We ran DFT-r2SCAN on Ca₂RhPt₃Sn₄ (P-4m2, tetragonal) and found that its atomic volume is 21.8 Å³ per atom.